Compound; Space group; Case; Functional; Bulk elastic modulus [GPa]
CsKHfMoN4; P2_13; -; r²SCAN; 61
Hf5Si3; I4/mcm; -; GGA-PBEsol; 147
MgSn4Te5; C2/m; -; r2SCAN+rVV10; 47
Na2Ni2Co3AlO12; C2/m; -; r²SCAN; 79
Ga4O3(AsO4)2; P1; -; r2SCAN+D4; 32
ThMgAsN; R-3m; -; r²SCAN; 93
Ta4Be2C5; P-3m1; -; r²SCAN; 306
LiTi2N3; Cmcm; -; r²SCAN; 143
TiAuTl; F-43m; -; r²SCAN; 111
Sm2Mn2O7; Fd-3m; -; r2SCAN+U; 198
Gd2AsO2; Cmce; -; r²SCAN; 63
MgZn2O3; P6_3mc; -; r²SCAN; 141
IrAsS; R3m; -; r2SCAN+D4; 148
FeThTe; F-43m; non-spin-polarized; r²SCAN; 117
LiSi3As3; Pnma; -; r2SCAN+rVV10; 33
BaAgHSe; P4/nmm; -; r²SCAN; 43
YCuZn2Te4; R3m; -; r2SCAN+rVV10; 54
BaMn2VO4(AsO4); I-42d; -; r2SCAN+U; 88
Al2CO; Pmc21; -; r²SCAN; 166
Mn4AsTe3; P-43m; -; r²SCAN; 44
Mg13GeO12; R-3m; -; GGA-PBEsol; 141
Cu2ZnSnTe2Se2; C2; -; r2SCAN+rVV10; 60
Zn16Zr15TiN32; P1; -; r²SCAN; 121
Sc7Si12; P6/m; -; GGA-PBEsol; 103
Li2CaSn2Te4; R-3m; -; r2SCAN+rVV10; 39
Hf4BN3; Pm-3m; -; r²SCAN; 251
SrSe3; P4/n; -; r2SCAN+rVV10; 40
TiW6Re3; P4/nmm; -; r²SCAN; 320
TmCuO3; Pnma; -; r2SCAN+U+rVV10; 204
Nb3SiO6F6; Im-3m; -; r²SCAN; 167
PdS2; C2/c; -; r2SCAN+rVV10; 67
HfSnO4; Pmmm; -; r²SCAN; 216